formula, system, method, remark, result
a parallel bilayer of HfSe2 in AbC AbC stacking, "sites lettered from the bottom, anions in capitals", HSE06 on r2SCAN+rVV10 geometries, not checked against measurements, calculated band gap Eg 1.22 eV
polar orthorhombic (Pca21) Hf0.5Zr0.5O2 with Eu on 18.8% of the cation sites and compensating vacancies on 4.69% of the O sites, "relaxed lattice parameters and positions (zero stress), one Hf13Zr13Eu6O61 SQS, no configurational averaging", HSE06 hybrid DFT, not checked against measurements; the polar phase is strongly distorted; a more distorted form of the stress-free polar phase is lower; 4f levels left out, calculated band gap Eg (counting any defect levels) 5.37 eV
α-PbO2-type TiO2 with 2 Al for Ti and 2 Ta for Ti in 8 formula units, "lowest arrangement found, stress-free, space group P-1", HSE06 on r2SCAN+rVV10 geometries, not checked against measurements; the α-PbO2-type cell's phonons weren't tested, calculated band gap Eg 4.46 eV
polar orthorhombic (Pca21) ZrO2, "clamped to the polar phase's (111) plane at -3% biaxial strain, in its own lowest orientation", HSE06 on r2SCAN+rVV10 geometries, not checked against measurements, calculated band gap Eg 5.59 eV